First-principles data

crystal, case, theory, remark, theoretical tensile strength change compared with the solute-free boundary [%]
Pb_Au at the Σ7 (321)[-111] STGB in fcc Au, "uniaxial tensile strain along the GB normal at 0 K with fixed transverse dimensions, one lead atom per 0.32 nm² of GB, bicrystal of 44 sites, 5.1 Å wide at its narrowest, 12 Å between GBs", RPBE, not checked against measurements; the boundary with Pb rearranged before its highest stress, -29.1
Σ5 (310)[001] symmetric tilt boundary in fcc Cu containing interstitial B, "uniaxial tensile strain along the GB normal at 0 K with fixed transverse dimensions, one boron atom per 0.20 nm² of GB, bicrystal of 40 sites, 3.6 Å wide at its narrowest, 12 Å between GBs", RPBE, not checked against measurements, 12.4
interstitial O at the Σ5 (310)[001] symmetric tilt grain boundary in bcc Mo, "uniaxial tensile strain along the GB normal at 0 K with fixed transverse dimensions, one oxygen atom per 0.31 nm² of GB, bicrystal of 52 sites, 5.2 Å wide at its narrowest, 13 Å between GBs", DFT-r2SCAN, "not checked against measurements; the boundary with O gave way in part first, so it may depend much on the loading steps", -17.2